Within DFT (r2SCAN), gallium diffusion by exchange with a vacancy in Hf in P6_3/mmc (substitutional on the Hf site, paired with V_Hf) is found to have a magnetic moment of Ga in the lowest-energy state of 0 μB, a relaxation volume Ω_rel of the lowest-energy state of -16.1 Å³ and a minimum Ga-Hf distance in the ground state of 3.03 Å.